First-principles data

[r²SCAN+rVV10] HF-modified α-Al2O3(1-102) (1.6 molecules/nm² adsorbed on the bare surface), simulation cell with a 1.22 nm² cross-section parallel to the surface: Ev of the slab's upper half relative to E_vac = -7.12 eV, LUMO energy of the top half of the slab with respect to the vacuum level = -2.08 eV